Q: What does r2SCAN+rVV10 give for C₆H₁₂Li₂O₁₂S₂ (P-1, no. 2)?
A: The average Bader volume of Li is 3.1 Å3, the average Bader volume of H is 2.4 Å3, the average Bader volume of C is 9.7 Å3, the average Bader volume of O is 16.4 Å3 and the average Bader volume of S is 5.0 Å3.

Task: estimate the r2SCAN meta-GGA result for LaAl₄ (Imma, no. 74).
Answer: unscreened Drude plasma frequency ħω_p 4.03 eV, minimum unscreened plasma energy over polarizations 3.06 eV, lowest plasmon energy 13.80 eV, plasmonic quality factor −ε_1/ε_2 at 633 nm 0.30, solar absorptance of an opaque sample 31 % and daylight transmittance of a 10 nm film 12 %